At the DFT-LDA level, Si at the In position (site 3 of 4) in In4GaAlAs6 (P3m1) (1 out of 12) shows a unit-cell edge length a of 4.163 Å, a lattice parameter c of 20.25 Å, an average distance from the dopant site to its 4 nearest neighbors of 2.391 Å and a ΔV_atom/V_atom of -0.952 %.